PBEsol gives Ge3Si3N8 [R-3m] an a-axis lattice constant of 5.632 Å, a unit cell dimension c of 13.88 Å, a mass density of 5.413 g/cc and a mean nearest-neighbour (NN) spacing of 1.884 Å.
PBEsol gives ordered Mg0.5Hg0.5S [R3m] ((0001) in-plane biaxial strain of -3.6%) an a-axis lattice constant of 3.949 Å, a unit cell dimension c of 20.46 Å, a mass density of 5.210 g/cc, a mean nearest-neighbour (NN) spacing of 2.445 Å, a smallest first-neighbour distance of sulfur of 2.423 Å and a first-shell S bond distance (max.) of 2.517 Å.
PBEsol gives ordered Cd0.6Hg0.4Se [I-4m2] ((110) in-plane biaxial strain of -1.2%) an a-axis lattice constant of 4.349 Å, a unit cell dimension c of 30.01 Å, a mass density of 6.633 g/cc, a mean nearest-neighbour (NN) spacing of 2.638 Å, a smallest first-neighbour distance of selenium of 2.634 Å and a first-shell Se bond distance (max.) of 2.654 Å.
PBEsol predicts that CdEuP2Zn [P3m1] ((11-20) in-plane biaxial strain of +3%) has an a-axis lattice constant of 4.234 Å, a unit cell dimension c of 7.057 Å, a mass density of 6.088 g/cc, a mean nearest-neighbour (NN) spacing of 2.607 Å, a smallest first-neighbour distance of zinc of 2.481 Å and a first-shell Zn bond distance (max.) of 2.823 Å.
PBE predicts that AuKO6Se [P312] (pressurized to 4 GPa) has an a-axis lattice constant of 5.072 Å, a unit cell dimension c of 5.761 Å, a mass density of 5.319 g/cc, a mean nearest-neighbour (NN) spacing of 1.937 Å, a smallest first-neighbour distance of gold of 2.019 Å and a first-shell Au bond distance (max.) of 2.019 Å.
PBEsol gives Au2Li [P-3m1] ((0001) in-plane biaxial strain of +2.4%) an a-axis lattice constant of 2.892 Å, a unit cell dimension c of 6.728 Å, a mass density of 13.66 g/cc, a mean nearest-neighbour (NN) spacing of 2.692 Å, a smallest first-neighbour distance of lithium of 2.692 Å and a first-shell Li bond distance (max.) of 2.892 Å.
PBEsol gives BInP2 [R3m] ((0001) in-plane biaxial strain of +2.4%) an a-axis lattice constant of 3.716 Å, a unit cell dimension c of 18.60 Å, a mass density of 4.202 g/cc, a mean nearest-neighbour (NN) spacing of 2.133 Å, a smallest first-neighbour distance of phosphorus of 1.933 Å and a first-shell P bond distance (max.) of 2.224 Å.
PBEsol gives O4RuV [P2_1/c] ((001) in-plane biaxial strain of -1%) an a-axis lattice constant of 4.737 Å, a b of 4.721 Å, a unit cell dimension c of 4.823 Å, a mass density of 6.652 g/cc, a mean nearest-neighbour (NN) spacing of 1.921 Å and a smallest first-neighbour distance of ruthenium of 1.958 Å.